First-principles data

| crystal | space group | theory | longest distance from Ta to its first shell of neighbours [Å] |
|---|---|---|---|
| CrTaO4 | Cmmm | PBE | 2.012 |